Simulation summary

1. ramanite-(Rb) (RbB5O6(OH)4·2H2O): r2SCAN+rVV10 and r2SCAN phonon frequency ω of the mode with the highest Raman intensity 3048 cm⁻¹, strongest Raman peak area as % of total spectral area 19, Raman efficiency of the strongest peak 35 ×10⁻⁹ per cm per sr, differential Raman cross section per unit volume summed over all lines 180 ×10⁻⁹ per cm per sr, average electronic contribution to the dielectric constant 2.14
2. Mg4Bi2O9 in P-3c1: HSE06 high-frequency relative permittivity 4.03, refr. index 2.01, Δn 0.034, sub-bandgap reflectance 0.112, electronic polarizability 20.7 Å³ per formula unit
3. Nb2MgO4 in Pbcm, conduction electrons: HSE06+SOC thermoelectric power at 600 K and a carrier density of 1e+18 cm⁻³ -719 μV/K, thermoelectric power at 600 K and a carrier density of 1e+19 cm⁻³ -520 μV/K, thermoelectric power at 600 K and a carrier density of 1e+20 cm⁻³ -324 μV/K, thermoelectric power at 600 K and a carrier density of 1e+21 cm⁻³ -141 μV/K
4. BiLiF4 in I4_1/a, evaluated at temperature T = 300 K: r²SCAN lattice heat conductivity 2.1 W/mK, isotopically pure κph 2.1 W/mK, lattice contribution to the thermal conductivity with 100 nm grains 1.7 W/mK, lattice thermal diffusivity αL 0.76 mm²/s, CV/V 2.79 MJ/(m³ K), heat-capacity-weighted anharmonic linewidth (% of frequency) 6.5
5. Zr3O3N2 in Cm: r²SCAN (remark: signs depend on the cell's orientation) piezoelectric stress coefficient e11 -0.01 C/m2, piezoelectric stress coefficient e12 -0.16 C/m2, piezoelectric stress coefficient e13 -0.21 C/m2, piezoelectric stress coefficient e15 -0.02 C/m2, piezoelectric stress coefficient e24 -0.14 C/m2, piezoelectric stress coefficient e26 -0.07 C/m2
6. SrPtB2O6 in R-3, evaluated at temperature T = 600 K: r²SCAN median free path ℓ of the phonons that carry heat 26 nm, v_median of heat-carrying phonons 3.0 km/s, median lifetime of heat-carrying phonons 6.9 ps
7. InNaS2 in R-3m: r²SCAN constant-volume specific heat capacity at 298 K 0.461 J/(g K)
8. gallium(III) arsenide (GaAs) in P4_2/mnm: r2SCAN+SOC (remark: The undoped crystal's own electrons and holes change the coefficient by 10 μV/K or more up to 10¹⁸ per cm³ at 900 K, and the second set's often at heavier doping and lower temperature too. Those values hang on the gap, and on giving electrons and holes the same relaxation time. r2SCAN usually makes a gap too narrow. HSE06 gives these bands a gap of 1.24 eV) relaxation-time-normalized electrical conductivity of the undoped crystal at 600 K 0.00057 ×10¹⁸ per Ω m s, relaxation-time-normalized electrical conductivity of the undoped crystal at 900 K 0.022 ×10¹⁸ per Ω m s
9. CsCl-type cesium auride: r²SCAN mean on-site force constant Φii of Cs 23 N/m, mean on-site force constant Φii of Au 16 N/m
10. Al3ErC3 in P6_3/mmc: r²SCAN (remark: without LO-TO splitting) highest Γ-point phonon frequency 850 cm⁻¹
11. BiTi2 in I4/mmm: r²SCAN per-axis rms displacement of Ti atoms from equilibrium at 298 K 0.088 Å, per-axis rms displacement of Bi atoms from equilibrium at 298 K 0.082 Å
12. monoclinic silicon arsenide in C2/m, holes: HSE06+SOC thermoelectric power at 600 K and a carrier density of 1e+18 cm⁻³ 596 μV/K, thermoelectric power at 600 K and a carrier density of 1e+19 cm⁻³ 397 μV/K, thermoelectric power at 600 K and a carrier density of 1e+20 cm⁻³ 196 μV/K, thermoelectric power at 600 K and a carrier density of 1e+21 cm⁻³ 35 μV/K
13. BiAlSe in P21/m, at 600 K: r2SCAN+rVV10 cubic-to-harmonic force ratio in percent at classical thermal displacements 24, percent of heat-carrying phonon scattering due to four-phonon processes 16, percentage contribution of tunneling to thermal conductivity 3
14. SnCdLi2 in F-43m, holes: HSE06+SOC thermoelectric power at 300 K and a carrier density of 1e+18 cm⁻³ 19 μV/K, thermoelectric power at 300 K and a carrier density of 1e+19 cm⁻³ 21 μV/K, thermoelectric power at 300 K and a carrier density of 1e+20 cm⁻³ 38 μV/K, thermoelectric power at 300 K and a carrier density of 1e+21 cm⁻³ 18 μV/K
15. ordered Ga0.25Al0.75P in P-43m: r²SCAN temperature derivative of the energy gap at 300 K -0.32 meV/K, zero-point motion correction to the bandgap -86 meV, Eg(300 K) − Eg(static lattice) -144 meV, change in band gap from 0 to 300 K -58 meV, average electronic contribution to the dielectric constant 7.80
16. NbRhSi in Pnma, electrons: HSE06+SOC maximum PF/τ at 300 K 0.50 ×10¹⁰ W/(m K² s), maximum PF/τ at 600 K 0.64 ×10¹⁰ W/(m K² s), maximum PF/τ at 900 K 0.74 ×10¹⁰ W/(m K² s)
17. Ba2BO3Br in P-3m1: r²SCAN (remark: without LO-TO splitting) highest Γ-point phonon frequency 1208 cm⁻¹
18. ZrCoCuS4 in Imma, holes: r2SCAN+SOC (remark: The undoped crystal's own electrons and holes change the coefficient by 10 μV/K or more up to 10¹⁸ per cm³ at 300 K, up to 10²⁰ at 600 K and up to 10²⁰ at 900 K, and the second set's often at heavier doping and lower temperature too. Those values, of which some even have their sign reversed, hang on the gap, and on giving electrons and holes the same relaxation time. r2SCAN usually makes a gap too narrow) thermoelectric power at 300 K and a carrier density of 1e+18 cm⁻³ 539 μV/K, thermoelectric power at 300 K and a carrier density of 1e+19 cm⁻³ 400 μV/K, thermoelectric power at 300 K and a carrier density of 1e+20 cm⁻³ 212 μV/K, thermoelectric power at 300 K and a carrier density of 1e+21 cm⁻³ 66 μV/K
19. ordered Mg0.125Zn0.875Se in F-43m, conduction electrons: r2SCAN+SOC thermoelectric power at 600 K and a carrier density of 1e+18 cm⁻³ -330 μV/K, thermoelectric power at 600 K and a carrier density of 1e+19 cm⁻³ -151 μV/K, thermoelectric power at 600 K and a carrier density of 1e+20 cm⁻³ -46 μV/K
20. titanium triselenide (TiSe3) in P2_1/m: r2SCAN+SOC (remark: The undoped crystal's own electrons and holes change the coefficient by 10 μV/K or more up to 10¹⁹ per cm³ at 300 K, up to 10²⁰ at 600 K and up to 10²⁰ at 900 K, and the second set's often at heavier doping and lower temperature too. Those values, of which some even have their sign reversed, hang on the gap, and on giving electrons and holes the same relaxation time. r2SCAN usually makes a gap too narrow. HSE06 gives these bands a gap of 0.46 eV) relaxation-time-normalized electrical conductivity of the undoped crystal at 300 K 0.32 ×10¹⁸ per Ω m s, relaxation-time-normalized electrical conductivity of the undoped crystal at 600 K 3.2 ×10¹⁸ per Ω m s, relaxation-time-normalized electrical conductivity of the undoped crystal at 900 K 8.7 ×10¹⁸ per Ω m s
21. MnMg2Se3 in Imm2: r2SCAN+rVV10 constant-volume specific heat capacity at 298 K 0.407 J/(g K)
22. K2Hf3OF12 in R-3m: r²SCAN per-axis rms displacement of K atoms from equilibrium at 0 K 0.065 Å, per-axis rms displacement of Hf atoms from equilibrium at 0 K 0.028 Å, per-axis rms displacement of O atoms from equilibrium at 0 K 0.051 Å, per-axis rms displacement of F atoms from equilibrium at 0 K 0.060 Å
23. Ti2ZrPb3O9 in Cm: r²SCAN temperature derivative of the valence band maximum energy at 300 K without thermal expansion 0.32 meV/K, zero-point renormalization of the valence band maximum at fixed lattice parameters 135 meV, electron–phonon renormalisation of the valence band maximum at 300 K with fixed lattice parameters 196 meV
24. TbO2H2Cl in P2_1/m: r²SCAN wavenumber of the most intense infrared band 3723 cm⁻¹, intensity of the strongest infrared line 614 km/mol, sum of infrared (IR) band intensities 2846 km/mol, largest ωLO among the polar modes 3742 cm⁻¹